Computed values

Within r2SCAN, a Mo_Rh center in rhodium silicide in Pnma is found to have a partial charge on molybdenum from Bader analysis of 0.38 e, a Mo magnetic moment of 0.69 μB, a defect relaxation volume of 3.6 Å^3, a shortest molybdenum-silicon distance of 2.47 Å and a shortest molybdenum-rhodium distance of 2.84 Å.
Within harmonic transition-state theory on r²SCAN+rVV10//rev-vdW-DF2, the reaction chd* → cyclo[CH2CHCHCHCHCH]* + H* on Ru(0001) precovered with 3.1 Me-amd per nm² (1.59 nm² cell, Me-amd: N,N'-dimethylacetamidinate, chd: 1,3-cyclohexadiene) (remark: the same calculation in rev-vdW-DF2 missed its lab check on clean surfaces' barriers; any barrier to entering the layer is left out; may be too fast, as any rise to the separated fragments isn't counted) is found to have a log₁₀ of the reaction probability per gas-surface collision at 300 °C, without blocking by the layer of -2.5.
Within HISS, missing N atom near the interface of an Al₂SiO₅ film on GaN(0001) (6.2 Å into the GaN from interface 2, the N face, (000-1), of GaN against Al2SiO5, total charge +2, reaction: H in the N vacancy → the vacancy + H on a nearby anion) (remark: one path at one site in one model; the products have a lower arrangement; not checked against measurements) is found to have an ETS − EFS of 1.01 eV and an energy change of the reaction (products minus reactants) of 1.56 eV.
Al_Ge-S_Ge in diamond-cubic germanium (at the measured lattice, charge 0, spin 1/2, about C3v symmetry, nucleus: Al with 1 S at 2.41 Å and 3 Ge at 2.46 Å, part of the defect, 3.95 Å from the atom with the most spin) was studied in DD-PBE0 on HSE06 geometries (remark: the cell is far too small for this state; sensitive to the k-mesh; the isotropic part lacks core polarization), where its ²⁷Al isotropic hyperfine coupling constant equals 4.60 MHz and its ²⁷Al anisotropic hyperfine constant b (A∥ = a + 2b) equals 1.02 MHz.
Within rev-vdW-DF2, the dissociation of Si₃H₈* into SiH₃SiH₂SiH₂* and H* on the Si-terminated NiSi₂(111) surface precovered with 15.6 Si atoms/nm² (1.15 nm² of surface per periodic cell) is found to have a silicon-hydrogen distance in the activated complex (bond being broken) of 1.81 Å, an abs(ν_imag) at the TS, rigid slab of 563 1/cm, a net Bader charge of the adsorbate at the transition state of -0.29 e and a ZPE difference between transition state and initial state of -0.10 eV.
A C atom (in C12H33HfN4; bonded to 3 H and C; C-C 1.52 Å) of reacted Hf(NEtMe)4 (turned into C12H33HfN4 (with H from the slab, on O)) on amorphous SiO₂ with a surface OH density of 4.1 nm⁻² (adsorbed at a surface density of 0.69 × 10¹⁴ per cm²) was studied in PBEsol ΔSCF on r²SCAN+rVV10 geometries (remark: not checked against measurements; one small patch, and a learned potential made the glass; the surface is metastable, as it has a lower form; other products may be lower), where its C 1s BE shift referenced to C attached to 3 H and one C in TEMAHf vapor equals -0.01 eV.
Within LAK on r²SCAN geometries, an O atom (bonded to 1 In and 3 Zn; 2.87 Å from the defect) at interstitial H (charge -1; as H on metal; nearest metals Ga at 1.7 Å, In at 1.8 Å, Zn at 3.0 Å, In at 3.0 Å and Zn at 3.1 Å) in non-crystalline In–Ga–Zn oxide with [In]:[Ga]:[Zn] = 2:1:2 (remark: such values missed their lab check; a learned potential made the glass; usually not the lowest form at this charge; includes a lasting rearrangement of the glass) is found to have an electric quadrupole coupling constant C_Q of the O-17 nucleus of -0.91 MHz.
La_Hf-Hᵢ in zircon-type hafnium silicate (charge -1, spin 1/2, about C1 symmetry, nucleus: Si with 4 O at 1.62 to 1.64 Å, 1.87 Å from the atom with the most spin) was studied in PBEsol on HSE06 geometries (remark: this charge is never the stable one), where its ∫(ρ↑ − ρ↓) dV over the atom's Voronoi cell equals 0.005 electrons.
F_O-Fe_Ga in β-gallium oxide in C2/m (charge +1, spin 5/2, on the O site with 3 Ga at a mean 1.91 Å and the Ga site with 6 O at a mean 2.00 Å, about C1 symmetry, nucleus: Fe with 5 O at 1.93 to 2.10 Å and 1 F at 2.19 Å, part of the defect and with the most spin) was studied in PBEsol on HSE06 geometries (remark: transition-metal guests' couplings missed their lab check; the orbital term is left out, and may be large), where its ⁵⁷Fe isotropic HFC constant equals -15.2 MHz and its ⁵⁷Fe dipolar hyperfine parameter A_dip (A∥ = A_iso + 2A_dip) equals 0.26 MHz.
GaN (P63mc) with Pb on 6.25% of the Ga sites (2.7×10²¹ cm⁻³) (periodic array of neutral dopants, at the undoped r2SCAN lattice, no spin-orbit coupling) was studied in TASK on r²SCAN geometries (remark: not checked against measurements; its carriers are neither clearly free nor bound), where its doping-induced energy shift of the lowest VBM sublevel, minority spin equals -0.413 eV, its minority-spin spectral weight carried by the lowest level arising from the splitting of the valence band maximum (VBM) equals 7 %, its doping-induced valence-band-edge shift ΔEv for the second-lowest split component (minority spin) equals 0.072 eV and its spectral weight of the second-lowest VBM-derived level (minority spin) equals 86 %.
Within LAK on r²SCAN geometries, an In atom (bonded to 5 O; 3.86 Å from the defect) at an O vacancy with one H 2.6 Å away (charge -1; as H on metal; the missing O was bonded to 2 In and 1 Zn; the metals nearest to the vacant site are Zn at 1.7 Å, In at 1.7 Å, In at 1.9 Å, In at 3.2 Å and Zn at 3.7 Å) in amorphous In-Zn oxide (In:Zn = 1:2) (remark: such values missed their lab check, which had only other elements; a learned potential made the glass; metals trap two of the electrons, and in HSE06 such forms are almost never as stable as charge +1) is found to have a ¹¹⁵In C_Q of 188 MHz.
Within G0W0@ωB97X-D3(BJ)//ωB97X-D3(BJ), gaseous SeO (name: selenium monoxide) (remark: not checked against measurements) is found to have a binding energy of occupied level 7, counted from the highest, with levels of like energy grouped of 22.0 eV, a binding energy of occupied level 8, counted from the highest, with levels of like energy grouped of 30.1 eV and a binding energy of occupied level 9, counted from the highest, with levels of like energy grouped of 31.6 eV.